Computed values

Q: What does r2SCAN meta-GGA give for Pd2PtSn4 (space group C2/m)?
A: The mass density is 10.14 g/cm³, the nearest-neighbor distance averaged over all atoms is 2.706 Å, the cell parameter a is 12.76 Å, the cell parameter along the b axis is 4.213 Å, the lattice parameter c is 5.538 Å and the conventional unit cell angle β is 103.7 °.

Q: What does r2SCAN+SOC give for Cu2Ag (space group Cmcm)?
A: The formation energy from the elements is 0.11 eV atom⁻¹.

Task: estimate the r2SCAN meta-GGA result for LaY2Rh3C6 (space group C2).
Answer: calculated VBM–CBM gap 0.00 eV

Q: What does SOGGA give for AuCoP (space group P4/nmm)?
A: The V/N is 13.3 Å³/atom.

Task: estimate the DFT (PBEsol) result for Pd8Ga (space group I4/mmm).
Answer: V/N 14.4 Å³/atom

Task: estimate the EAM (force field) result for MoCo3 (space group Pmmn) (remark: doubtful: it relaxed to a cell whose proportions differ from the given one's by over 8%).
Answer: softest optical mode frequency at q = 0 (negative if unstable) -50.79 cm^-1

Q: What does HSE06 hybrid DFT give for CaY2InO (space group P4/mmm)?
A: The formation energy from the elements is -1.49 eV atom⁻¹.

Q: What does SOGGA give for ordered Sn0.5Ge0.25Si0.25 (space group P-4m2)?
A: The V/N is 27.4 Å³/atom.

Q: What does DFT-LDA give for La4O4TeS (space group Cmmm)?
A: The formation energy from the elements is -3.31 eV atom⁻¹.

Task: estimate the r2SCAN meta-GGA result for MoRhPt2Al4 (space group P4mm).
Answer: DOS within ~0.2 eV of EF 0.572 states/eV per atom

Q: What does SOGGA11 give for Rh2ZnAl (space group Fm-3m) (under uniaxial strain of +1% in the [001] direction)?
A: The V/N is 13.7 Å³/atom.

Task: estimate the DFT-LDA result for RhNiZn2 (space group P4/mmm).
Answer: DOS within ~0.2 eV of EF 0.317 states/eV per atom and mean magnitude of the group velocity on the Fermi surface 5.622 10⁵ m/s

Task: estimate the r2SCAN meta-GGA result for LaHfAs2 (space group R-3m).
Answer: cell parameter a 4.041 Å, lattice parameter c 20.31 Å, mass density 8.105 g/cm³ and nearest-neighbor distance averaged over all atoms 2.822 Å

Task: estimate the PET-OMAD-S (machine-learned potential) result for Ga2AlP2As (space group Imm2).
Answer: Hill-averaged shear modulus GH 41.48 GPa, VRH-averaged elastic modulus E 104.9 GPa, isotropic Poisson ratio (VRH) 0.264, empirical Vickers hardness estimate 6.263 GPa, polycrystalline longitudinal sound velocity 5.693 km/s and isotropic aggregate VS 3.224 km/s

Task: estimate the r2SCAN meta-GGA result for Ag2CaSnS4 (space group I-42m).
Answer: V/N 25.6 Å³/atom

Task: estimate the HSE06 hybrid DFT result for WAu3 (space group P6_3/mmc).
Answer: DOS within ~0.2 eV of EF 0.518 states/eV per atom